Simulation summary

According to PBEsol, Sb substituting for Sn in SnGe5SeTe5 in P1 (1 in 4) (remark: doubtful) has a substitutional energy of 0.9 eV.